We ran rev-vdW-DF2 on GaC [P63/mmc] and found that its theoretical electronic band gap is 0.0 eV. When TaTiSi2 [R-3m, no. 166] is calculated with LAK, the theoretical electronic band gap is 0.0 eV.